At the r2SCAN+rVV10 level, Rh4CuNiAl6 [C2/m, monoclinic] shows a formation energy of -0.9 eV per atom.
According to GGA-PBEsol, IrRh5Sn8 [P-1, triclinic] has a formation energy of -0.4 eV per atom.
According to r²SCAN, Fe6Al2GaB6 [C2/m, monoclinic] has a formation energy of -0.3 eV per atom.
At the GGA-PBEsol level, GeSi5 [P2/c, monoclinic] shows a formation energy of 0.0 eV per atom.